Simulation summary

r2SCAN+rVV10 gives tetragonal Cs5At4Cl (space group P4/mmm, no. 123) a magnetization M of 0.00 μB per atom.
rev-vdW-DF2 gives triclinic (C2H6SBr)2(TeBr6) (space group P-1, no. 2) a volume per atom of 18.5 A^3/atom.
r2SCAN predicts that monoclinic strontium scandium chloride SrScCl5 (space group C2/c, no. 15) has a volume per atom of 30.0 A^3/atom.
r2SCAN predicts that Hf3Mo2N3 (space group I4/mmm) (no spin) has a volume per atom of 12.8 A^3/atom.
r2SCAN+rVV10 predicts that BaSnS3 (space group C2221) has a volume per atom of 28.6 A^3/atom.
r2SCAN linear response gives cubic potassium ruthenium tantalum oxide K2RuTaO6 (space group Fm-3m, no. 225) (transition: Néel) a Curie-Weiss temperature from linear response of -676 K.
r2SCAN gives trigonal intermetallic VMnBe4 (space group P-3m1, no. 164) a largest atom-resolved magnetic moment of 3.12 μB, a magnetic polarization J of 0.00 T and a Fermi-level spin polarization magnitude of 0.0 %.
r2SCAN predicts that tetragonal sodium ruthenium germanide NaRu2Ge2 (space group I4/mmm, no. 139) (remark: the magnetic order is undecided) has a magnetization M of 0.00 μB per atom.
r2SCAN+U predicts that rhombohedral FeIr(BO3)2 (space group R-3, no. 148) has a volume per atom of 9.1 A^3/atom.
r2SCAN gives orthorhombic TaO2I (space group Cmcm, no. 63) a formation energy of -2.35 eV/atom.
r2SCAN gives orthorhombic intermetallic BaPtIn2 (space group Cmcm, no. 63) a theoretical density of 8.62 g/cm^3, an E_hull (compound itself excluded from the hull) of -40 meV atom⁻¹, a cohesion energy of 3.91 eV/atom and a density of states at the Fermi energy of 0.41 per eV per atom.
Measurements on Mn3O4 (I41/amd) find a formation enthalpy of -1387.8 kJ/mol (298 K). r2SCAN+U predicts that monoclinic manganese oxide Mn3O4 (space group C2/c, no. 15) has a formation energy of -1.94 eV/atom.